Simulation summary

ωB97M-V/C-PCM//B3LYP-D4 predicts that Hf–O bond cleavage in Hf(OH)3-OHf(OH)3 (a cluster model of HfO2) by F⁻ in aqueous solution (2 further explicit waters, etchant at 1 mol/L, a path on which the metal first binds the new group) (remark: this method missed its lab check; the metal has fewer neighbors than in many solids, so may react far more easily than its film; the metal may hold too few waters; ωB97M-V's barriers on metals are below measured ones; forms with a further bridge, which can be much lower, were left out) has a Gibbs energy barrier at 25 °C (largest rise from the reactants or any minimum reached first) of 64.3 kJ/mol and a log10 of the Eyring rate per bond in s⁻¹ (25 °C, 1 mol/L of etchant) of 1.5.

LC-ωPBE-D3(BJ)/SMD//B3LYP-D4 predicts that the aqueous oxidation of the Si-Si bond of Si(SiH3)(OH)2-SiH3 (a cluster model of silicon) by HO2⁻ (no further explicit waters, etchant at 1 mol/L, multistep oxidation) (remark: this method missed its lab check; with so few waters the barrier may be far off) has a Gibbs energy barrier at 25 °C (largest rise from the reactants or any minimum reached first) of 30.4 kJ/mol and a log10 of the Eyring rate per bond in s⁻¹ (25 °C, 1 mol/L of etchant) of 7.5.